DFT results

r2SCAN with the RPA's correction gives a neutral Pt vacancy in IrPt7 (Fm-3m) an energy of a vacancy of Pt with the RPA's correction of 0.69 eV.

r2SCAN with the RPA's correction gives a neutral vacant Pt site in ScPt₅Si (P4/mmm, no. 123) an energy of a vacancy of Pt with the RPA's correction of 1.89 eV.

r2SCAN with the RPA's correction gives a neutral single vacancy in Pt (Fm3̄m, no. 225) an energy of a vacancy of Pt with the RPA's correction of 1.00 eV.

r2SCAN with the RPA's correction predicts that a neutral vacant Pt site in IrPt (R3̄m, no. 166) has an energy of a vacancy of Pt with the RPA's correction of 0.99 eV.

r2SCAN with the RPA's correction predicts that a neutral Pt vacancy in NdPt3Ga2 (P6/mmm) has an energy of a vacancy of Pt with the RPA's correction of 2.04 eV.

r2SCAN with the RPA's correction predicts that a neutral vacant Pt site in L12 Pt₃Cu has an energy of a vacancy of Pt with the RPA's correction of 1.68 eV.

r2SCAN with the RPA's correction predicts that a neutral vacant Pt site in L12 LuPt₃ (Pm3̄m, no. 221) has an energy of a vacancy of Pt with the RPA's correction of 1.98 eV.

r2SCAN with the RPA's correction predicts that a neutral Pt vacancy in L12 ScPt3 (Pm-3m) has an energy of a vacancy of Pt with the RPA's correction of 2.34 eV.

r2SCAN with the RPA's correction predicts that a neutral Pt vacancy in LiPdPt6 (Fm-3m) has an energy of a vacancy of Pt with the RPA's correction of 1.49 eV.